DFT-r2SCAN gives Zr5In4Ga in No. 123 an electrons per atom (filled shells, Zr 4d) of 3.1, a band centre from the Fermi level (filled shells, Zr 4d) of -1.61 eV, an electrons per atom (filled shells, In 5s) of 1.1, a band centre from the Fermi level (filled shells, In 5s) of -6.15 eV, an electrons per atom (filled shells, In 5p) of 2.3 and a band centre from the Fermi level (filled shells, In 5p) of -2.78 eV.
DFT-r2SCAN gives Mg3Sn5 in No. 65 an electrons per atom (filled shells, Sn 5s) of 1.7, a band centre from the Fermi level (filled shells, Sn 5s) of -6.94 eV, an electrons per atom (filled shells, Sn 5p) of 2.9 and a band centre from the Fermi level (filled shells, Sn 5p) of -3.01 eV.
DFT-r2SCAN gives Rb2NaCoH6 in No. 225 an electrons per atom (filled shells, Rb 4p) of 6.0, a band centre from the valence band top (filled shells, Rb 4p) of -10.52 eV, an electrons per atom (filled shells, Co 3d) of 7.9, a band centre from the valence band top (filled shells, Co 3d) of -0.53 eV, an electrons per atom (filled shells, H 1s) of 1.4 and a band centre from the valence band top (filled shells, H 1s) of -2.41 eV.
DFT-r2SCAN predicts that V3Pd2 in No. 139 has an electrons per atom (filled shells, V 3d) of 3.9, a band centre from the Fermi level (filled shells, V 3d) of -1.91 eV, an electrons per atom (filled shells, Pd 4d) of 9.3 and a band centre from the Fermi level (filled shells, Pd 4d) of -3.39 eV.
DFT-r2SCAN gives Ba3CdTc2O9 in No. 164 an electrons per atom (filled shells, O 2p) of 5.0 and a band centre from the valence band top (filled shells, O 2p) of -3.58 eV.
DFT-r2SCAN predicts that Yb3AuIn3Ge2 in No. 189 has an electrons per atom (filled shells, Yb 5d) of 1.8, a band centre from the Fermi level (filled shells, Yb 5d) of -3.81 eV, an electrons per atom (filled shells, Yb 4f) of 13.8, a band centre from the Fermi level (filled shells, Yb 4f) of -0.35 eV, an electrons per atom (filled shells, Au 5d) of 9.5 and a band centre from the Fermi level (filled shells, Au 5d) of -5.50 eV.
r2SCAN+rVV10 predicts that K(O2)4 in No. 1 has an electrons per atom (filled shells, K 3p) of 6.0, a band centre from the valence band top (filled shells, K 3p) of -13.82 eV, an electrons per atom (filled shells, O 2p) of 3.9 and a band centre from the valence band top (filled shells, O 2p) of -6.29 eV.
DFT-r2SCAN predicts that KH2F3 in No. 15 has an electrons per atom (filled shells, K 3p) of 6.0, a band centre from the valence band top (filled shells, K 3p) of -8.80 eV, an electrons per atom (filled shells, H 1s) of 0.3, a band centre from the valence band top (filled shells, H 1s) of -4.68 eV, an electrons per atom (filled shells, F 2p) of 5.7 and a band centre from the valence band top (filled shells, F 2p) of -1.14 eV.
r2SCAN+rVV10 gives Tl2SrNb2O7 in No. 12 an electrons per atom (filled shells, O 2p) of 4.9 and a band centre from the valence band top (filled shells, O 2p) of -2.72 eV.
DFT-r2SCAN predicts that Mg4Ag5Al in No. 123 has an electrons per atom (filled shells, Ag 4d) of 9.9, a band centre from the Fermi level (filled shells, Ag 4d) of -5.57 eV, an electrons per atom (filled shells, Al 3p) of 2.7 and a band centre from the Fermi level (filled shells, Al 3p) of -3.88 eV.
r2SCAN+U gives Cs2RbV3F12 in No. 2 an electrons per atom (filled shells, Cs 5p) of 6.0, a band centre from the valence band top (filled shells, Cs 5p) of -7.49 eV, an electrons per atom (filled shells, Rb 4p) of 6.0, a band centre from the valence band top (filled shells, Rb 4p) of -9.59 eV, an electrons per atom (filled shells, V 3d) of 2.9 and a band centre from the valence band top (filled shells, V 3d) of -2.48 eV.
r2SCAN+rVV10 predicts that C6H6N2O2 in P21/c has an electrons per atom (filled shells, N 2p) of 3.8 and a band centre from the valence band top (filled shells, N 2p) of -5.83 eV.
DFT-r2SCAN gives BaSc2(P2O7)2 in No. 2 an electrons per atom (filled shells, Ba 5p) of 6.0, a band centre from the valence band top (filled shells, Ba 5p) of -10.56 eV, an electrons per atom (filled shells, Sc 3d) of 1.1, a band centre from the valence band top (filled shells, Sc 3d) of -3.24 eV, an electrons per atom (filled shells, P 3p) of 1.1 and a band centre from the valence band top (filled shells, P 3p) of -5.01 eV.
r2SCAN+rVV10 gives LiBaCeTe3 in No. 63 an electrons per atom (filled shells, Ba 5p) of 6.0, a band centre from the valence band top (filled shells, Ba 5p) of -13.72 eV, an electrons per atom (filled shells, Ce 5d) of 1.9, an electrons per atom (filled shells, Ce 4f) of 1.2, a band centre from the valence band top (filled shells, Ce 4f) of -0.15 eV and an electrons per atom (filled shells, Te 5s) of 1.7.
r2SCAN+rVV10 gives C16H14Cl2N2O2 in No. 2 an electrons per atom (filled shells, C 2p) of 2.7, a band centre from the valence band top (filled shells, C 2p) of -5.20 eV, an electrons per atom (filled shells, H 1s) of 0.6, a band centre from the valence band top (filled shells, H 1s) of -5.90 eV, an electrons per atom (filled shells, O 2p) of 4.6 and a band centre from the valence band top (filled shells, O 2p) of -4.98 eV.
r2SCAN+rVV10 predicts that FrNa2SbS4 in No. 121 has an electrons per atom (filled shells, Sb 5s) of 1.3, a band centre from the valence band top (filled shells, Sb 5s) of -10.14 eV, an electrons per atom (filled shells, Sb 5p) of 2.5, an electrons per atom (filled shells, S 3p) of 4.9 and a band centre from the valence band top (filled shells, S 3p) of -1.16 eV.